Calculated properties

* Co1 O12 Pu3 Rb2 [R-3m]: r2SCAN shifted to the HSE06 gap long-wavelength refractive index 2.29, high-frequency dielectric constant 5.24, refractive index at 589 nm 2.48, long-wavelength birefringence 0.124, refractive-index anisotropy at 589 nm 0.166, direct absorption edge (α = 1 μm⁻¹) 2.52 eV
* Cu3AuZn3 [P-1]: r²SCAN Cu–Cu nearest-neighbor distance 2.53 Å, shortest Cu–Zn bond length 2.54 Å, shortest Au–Zn bond length 2.63 Å
* Ba1 In4 Mg1 Pd2 [Amm2]: r²SCAN D(E_F) 0.30 per eV per atom
* KYTi2O6 [C2/c]: r²SCAN volume per atom 15.2 Å3/atom
* P1 Sb1 Te2 Y4 [P2/m]: r2SCAN+rVV10 maximum ρλ over the transport axes 31.6 ×10⁻¹⁶ Ω m²
* Au2 Ca1 Ga1 Mg1 [I-4m2]: r²SCAN theoretical E_g^SOC 0.00 eV
* Hg2(H4TeO6)(H6TeO6)·2H2O [P-1]: r2SCAN+rVV10 shifted to the HSE06 gap long-wavelength refractive index 1.76, high-frequency dielectric constant 3.09, refractive index at 589 nm 1.79, long-wavelength birefringence 0.158, refractive-index anisotropy at 589 nm 0.187, V_d 28
* Ba3Cu2Al9 [Immm]: r²SCAN free-carrier plasma energy without interband screening 2.87 eV, lowest bare plasma energy over all polarisations 2.41 eV, first (lowest) plasmon energy 11.59 eV, solar energy absorption of an opaque layer 40 %, daylight transmittance of a 10 nm film 17 %, spectral width of the hyperbolic regime 0.00 eV